Q: What does DFT-HSE06 give for MgHgZn2Te4 (P3m1)?
A: The calculated VBM–CBM gap is 1.35 eV.

Task: estimate the HISS+SOC result for Mg4SnSe2Te3 (R3m) (-2% equibiaxial strain in (0001)).
Answer: calculated smallest valence-to-conduction band gap at the same k-point 1.886 eV, strain energy per atom 6.736 meV/atom and mean in-plane normal stress in the tension-positive convention -2.216 GPa